First-principles data

An isolated 0.98 nm thick (100) slab of PtAl [P213, No. 198] (8 layers of atoms, each face ending in aluminum and platinum, cut 0.92 Å above the Al/Pt layer beneath) was studied in PBEsol on rescaled r2SCAN geometries (remark: not checked against measurements), where its excess energy over the bulk crystal (0 K) equals 0.306 eV/atom and its excess energy per nominal surface area (0 K) equals 1.66 J/m².
Within PBEsol on rescaled r2SCAN geometries, an isolated 0.44 nm thick (111) slab of elemental rhodium [Fm-3m, No. 225] (2 monolayers) (remark: not checked against measurements; the relaxation wasn't fully converged) is found to have an excess energy over the bulk crystal (0 K) of 0.927 eV/atom and an excess energy per nominal surface area (0 K) of 2.40 J/m².
A free-standing 1.68 nm diameter [100] nanowire of Cu [Fm-3m] (69 atoms per repeat) was studied in r2SCAN meta-GGA (remark: not checked against measurements), where its excess energy over the bulk crystal (0 K) equals 0.319 eV/atom and its excess energy per nominal surface area (0 K) equals 1.88 J/m².
Within PBEsol on rescaled r2SCAN geometries, an isolated 0.51 nm thick (100) slab of nickel monosilicide [Pnma, No. 62] (8-atomic-layer slab, Si-terminated on both sides, unrelaxed spacing of 0.87 Å to the subsurface Ni layer) (remark: not checked against measurements) is found to have an excess energy over the bulk crystal (0 K) of 0.695 eV/atom and an excess energy per nominal surface area (0 K) of 2.41 J/m².